scheelite-type CaMoO4 (space group I41/a, no. 88), electrons in the conduction band / HSE06+SOC / Seebeck coefficient at 900 K (doping 1e+18 per cm³) -767 μV/K / Seebeck coefficient at 900 K (doping 1e+19 per cm³) -569 μV/K / Seebeck coefficient at 900 K (doping 1e+20 per cm³) -371 μV/K / Seebeck coefficient at 900 K (doping 1e+21 per cm³) -182 μV/K
Suzuki phase Na6MnCl8 / r2SCAN+U / nearest neighbours (Mn–Cl) 2.57 Å / nearest neighbours (Na–Cl) 2.79 Å
PuNi3-type YNi3 / r2SCAN meta-GGA / vibrational free energy (50 K) 32 meV/atom / vibrational free energy (100 K) 29 meV/atom / vibrational free energy (200 K) 12 meV/atom / vibrational free energy (298 K) -16 meV/atom / vibrational free energy (600 K) -145 meV/atom / vibrational free energy (1000 K) -375 meV/atom
ordered Mg0.5Cd0.5Se (space group Cm, no. 8) / r2SCAN and r2SCAN+rVV10 (remark: signs depend on the cell's orientation) / ions' part of the Pockels coefficient (r13) 0.20 pm/V / ions' part of the Pockels coefficient (r51) 0.13 pm/V / ions' part of the Pockels coefficient (r33) -0.33 pm/V / ions' part of the Pockels coefficient (r62) -0.13 pm/V / ions' part of the Pockels coefficient (r21) -0.11 pm/V / ions' part of the Pockels coefficient (r11) 0.14 pm/V
Cs2Pt3USe6 (space group Fmmm) / r2SCAN+rVV10 and PBEsol+U / strongest infrared line 173 cm-1 / strongest infrared line's intensity 169 km/mol / total infrared intensity 787 km/mol / highest polar longitudinal frequency 240 cm-1
Sr2Bi2Ti2OF2 (space group I4/mmm) / r2SCAN meta-GGA / mean on site force constant (Sr) 92 N/m / mean on site force constant (Bi) 106 N/m / mean on site force constant (Ti) 135 N/m / mean on site force constant (O) 150 N/m / mean on site force constant (F) 70 N/m
Gd5O4(SeO3)2Br3 (space group C2/m) / r2SCAN meta-GGA / rms displacement at 298 K (Gd, a) 0.076 Å / rms displacement at 298 K (Gd, b) 0.079 Å / rms displacement at 298 K (Gd, c) 0.086 Å / rms displacement at 298 K (Se, a) 0.078 Å / rms displacement at 298 K (Se, b) 0.092 Å / rms displacement at 298 K (Se, c) 0.084 Å
Cu2 Mg1 S2 (space group P-3m1, no. 164), electrons in the conduction band / r2SCAN+SOC / Seebeck coefficient at 900 K (doping 1e+18 per cm³) -438 μV/K / Seebeck coefficient at 900 K (doping 1e+19 per cm³) -247 μV/K / Seebeck coefficient at 900 K (doping 1e+20 per cm³) -113 μV/K
CaRh2Si2 (space group I4/mmm) / r2SCAN+SOC (remark: The undoped crystal's own electrons and holes change the coefficient by 10 μV/K or more up to 10²¹ per cm³ at 300 K, up to 10²¹ at 600 K and up to 10²¹ at 900 K, and the second set's often at heavier doping and lower temperature too. Those values hang on the overlap, and on giving electrons and holes the same relaxation time. HSE06 gives these bands no gap) / undoped conductivity over relaxation time (a, 300 K) 350 ×10¹⁸ per Ω m s / undoped conductivity over relaxation time (a, 600 K) 350 ×10¹⁸ per Ω m s / undoped conductivity over relaxation time (a, 900 K) 350 ×10¹⁸ per Ω m s / undoped conductivity over relaxation time (c, 300 K) 590 ×10¹⁸ per Ω m s / undoped conductivity over relaxation time (c, 600 K) 590 ×10¹⁸ per Ω m s / undoped conductivity over relaxation time (c, 900 K) 590 ×10¹⁸ per Ω m s
Bi2MgMnO6 (space group R3) / r2SCAN+U / nearest neighbours (Mn–O) 1.90 Å / nearest neighbours (Mg–O) 2.01 Å / nearest neighbours (Bi–O) 2.31 Å
C1 O2 Ti6 (space group P-31m, no. 162) / r2SCAN meta-GGA / nearest neighbours (Ti–C) 2.09 Å / nearest neighbours (Ti–O) 2.11 Å
orthorhombic FeS2 / r2SCAN meta-GGA / electronic permittivity 15.3 / ionic permittivity 3.39 / refractive index 3.91 / birefringence 0.357 / reflectance below the gap 0.351 / electronic polarisability 7.98 Å³ per formula unit [lab value: FeS2 (Pa-3): electronic permittivity 21.32 (infrared reflectivity oscillator fit); FeS2 (pyrite type, Pa-3): refractive index 2.5 (at 496 nm)]